Simulation summary

ordered PbSe0.75S0.25 [Pm-3m, #221] by PBE0 (remark: doubtful: it includes the strain energy of another functional's geometry) → alloy formation enthalpy from the Fm-3m parent compounds PbS and PbSe 9.086 meV atom⁻¹